First-principles data

PBEsol predicts that hexagonal AuAg<sub>3</sub>In<sub>2</sub> (P-6m2) (+2.4% biaxial strain in the (0001) plane) has a strain normal to the (0001) plane of -1.262 %.

PBEsol gives rhombohedral YCo<sub>3</sub> (R-3m) (-1.6% biaxial strain in the (0001) plane) a strain normal to the (0001) plane of 1.474 %.

PBEsol gives trigonal ordered GaP<sub>0.5</sub>As<sub>0.5</sub> (P3m1) (+0.8% biaxial strain in the (0001) plane) a strain normal to the (0001) plane of -0.296 %.

PBE+D3(BJ) predicts that PbZnSiS4 (R3m) (-1.5% biaxial strain in the (0001) plane) has a strain normal to the (0001) plane of 0.580 %.

PBE+D3(BJ) gives InGa2AlSe4 (P3m1) (+2% biaxial strain in the (0001) plane) a strain normal to the (0001) plane of -1.234 %.

PBE predicts that trigonal Ga<sub>6</sub>P<sub>5</sub>As (P3m1) (+2% biaxial strain in the (0001) plane) has a strain normal to the (0001) plane of -0.662 %.

r2SCAN+D3(BJ) gives hexagonal TiMoS<sub>4</sub> (P-6m2) (+3% biaxial strain in the (0001) plane) a strain normal to the (0001) plane of -1.094 %.

PBE+D3(BJ) gives trigonal ordered In<sub>0.5</sub>Ga<sub>0.5</sub>S<sub>0.5</sub>Se<sub>0.5</sub> (P3m1) (+3% biaxial strain in the (0001) plane) a strain normal to the (0001) plane of -2.301 %.

PBEsol predicts that rhombohedral ordered PbS<sub>0.5</sub>Se<sub>0.5</sub> (R-3m) (+0.5% biaxial strain in the (0001) plane) has a strain normal to the (0001) plane of -0.544 %.

PBE gives rhombohedral Mn<sub>4</sub>O<sub>3</sub>S<sub>3</sub> (R32) (+3% biaxial strain in the (0001) plane) a strain normal to the (0001) plane of -2.219 %.

PBEsol predicts that Li2TaNbO6 (R-3) (-3% biaxial strain in the (0001) plane) has a strain normal to the (0001) plane of 2.237 %.

PBEsol gives rhombohedral Al<sub>5</sub>BN<sub>6</sub> (R3) (+1% biaxial strain in the (0001) plane) a strain normal to the (0001) plane of -0.648 %.

PBEsol predicts that hexagonal Hf<sub>7</sub>V (P-6m2) (-2% biaxial strain in the (0001) plane) (remark: doubtful) has a strain normal to the (0001) plane of 1.834 %.

PBE gives MgSnN2 (P3m1) (-3% biaxial strain in the (0001) plane) a strain normal to the (0001) plane of 1.867 %.

PBEsol predicts that hexagonal ordered Ta<sub>0.5</sub>Nb<sub>0.5</sub>N (P-6) (-3% biaxial strain in the (0001) plane) has a strain normal to the (0001) plane of 1.687 %.

PBE gives trigonal W<sub>2</sub>N (ditungsten nitride) (P-31m) (+2% biaxial strain in the (0001) plane) a strain normal to the (0001) plane of -2.426 %.

PBE gives rhombohedral ordered Mg<sub>1.5</sub>Zn<sub>0.5</sub>SiO<sub>4</sub> (R-3m) (+2.4% biaxial strain in the (0001) plane) a strain normal to the (0001) plane of -1.389 %.

r2SCAN gives paraelectric lithium tantalate (+1.5% biaxial strain in the (0001) plane) a strain normal to the (0001) plane of -1.062 %.

PBE gives rhombohedral Al<sub>7</sub>As<sub>4</sub>Sb<sub>3</sub> (R3m) (-3% biaxial strain in the (0001) plane) a strain normal to the (0001) plane of 1.560 %.

PBE predicts that rhombohedral Al4C3 (R-3m) (-1.6% biaxial strain in the (0001) plane) has a strain normal to the (0001) plane of 0.482 %.

PBE gives hexagonal MnRuAs (P-62m) (-2% biaxial strain in the (0001) plane) a strain normal to the (0001) plane of 2.132 %.

PBEsol predicts that YbMg2Sb2 (P-3m1) (+1.5% biaxial strain in the (0001) plane) has a strain normal to the (0001) plane of -0.953 %.

PBE predicts that hexagonal chromium monotelluride (-1% biaxial strain in the (0001) plane) (remark: not the ground state) has a strain normal to the (0001) plane of 1.337 %.

LDA predicts that trigonal MnFe<sub>2</sub> (P-3m1) (-3% biaxial strain in the (0001) plane) has a strain normal to the (0001) plane of 1.633 %.

PBE+D3(BJ) gives 1T-hafnium diselenide (-0.8% biaxial strain in the (0001) plane) a strain normal to the (0001) plane of 0.302 %.

PBE predicts that rhombohedral ordered In<sub>1.5</sub>Ga<sub>0.5</sub>O<sub>3</sub> (R3) (-2% biaxial strain in the (0001) plane) has a strain normal to the (0001) plane of 1.908 %.

PBE gives Mg2TiGeO6 (R3) (-1.6% biaxial strain in the (0001) plane) a strain normal to the (0001) plane of 1.021 %.

PBEsol gives wurtzite magnesium telluride (-3% biaxial strain in the (0001) plane) a strain normal to the (0001) plane of 2.741 %.

PBE+D3(BJ) predicts that trigonal PbGa<sub>4</sub>Te<sub>7</sub> (P-3m1) (-4.5% biaxial strain in the (0001) plane) has a strain normal to the (0001) plane of 7.128 %.

PBE gives ZrRuSi (P-62m) (-2% biaxial strain in the (0001) plane) a strain normal to the (0001) plane of 2.161 %.

PBEsol gives trigonal GeC<sub>5</sub> (P3m1) (+2.4% biaxial strain in the (0001) plane) a strain normal to the (0001) plane of -0.500 %.

PBEsol predicts that Hf2Ta3C5 (R-3m) (-2% biaxial strain in the (0001) plane) has a strain normal to the (0001) plane of 1.303 %.